With HSE06 hybrid DFT, we obtain for monoclinic Mg2Ni3O8(100) surface (space group C2/m) (outermost layer Mg, subsurface 4 O, from the bulk band edges) a conduction band minimum below the vacuum level of 7.44 eV. Calculations on columbite nickel niobate(010) surface (outermost layer 6 O, subsurface Ni, from the bulk band edges) with HSE06 hybrid DFT yield a conduction band minimum below the vacuum level of 4.77 eV. Calculations on the (110) surface of MgAl2S4 (space group Pnma) (ending in AlS4 over Mg, from the bulk band edges) with r2SCAN meta-GGA yield a conduction band minimum below the vacuum level of 3.96 eV. Calculations on monoclinic AlNbO5Sr(110) surface (space group C2/c) (outermost layer Al, subsurface O, from the bulk band edges) with r2SCAN meta-GGA yield a conduction band minimum below the vacuum level of 4.98 eV. With r2SCAN meta-GGA, we obtain for the (01-12) surface of CaPdF6 (space group R-3) (ending in F over 2 F, from the bulk band edges) a conduction band minimum below the vacuum level of 6.48 eV. Calculations on orthorhombic Cd3Se4TeZn2(152) surface (space group Imm2) (outermost layer CdZn2TeSe3, subsurface Cd2Se, from the bulk band edges) with r2SCAN+rVV10 yield a conduction band minimum below the vacuum level of 4.67 eV. Calculations on alpha-potassium hydrogen fluoride(112) surface (outermost layer F, subsurface K2H2F2, from the bulk band edges) with HSE06 hybrid DFT yield a conduction band minimum below the vacuum level of -0.27 eV. Calculations on the (010) surface of Cs3HgBr5 (space group Pnma) (ending in Cs over Br, from the bulk band edges) with r2SCAN+rVV10 yield a conduction band minimum below the vacuum level of 2.10 eV. Calculations on the (131) surface of Sc2Se3 (space group C2/c) (ending in Sc2Se3 over Sc2Se3, from the bulk band edges) with r2SCAN meta-GGA yield a conduction band minimum below the vacuum level of 4.45 eV. Calculations on monoclinic La2NiO6Ru(10-1) surface (space group P21/c) (outermost layer 2 O, subsurface O, from the bulk band edges) with HSE06 hybrid DFT yield a conduction band minimum below the vacuum level of 3.48 eV. With r2SCAN+rVV10, we obtain for the (0001) surface of CaAl6(SO4)4(OH)12 (space group R-3m) (ending in O (out of 4 O) over S, 3 O (out of 4 O) and 3 H, from the bulk band edges) a conduction band minimum below the vacuum level of 2.51 eV. With r2SCAN+U, we obtain for pseudobrookite-type iron dititanate(001) surface (outermost layer O, subsurface Ti, from the bulk band edges) a conduction band minimum below the vacuum level of 3.84 eV.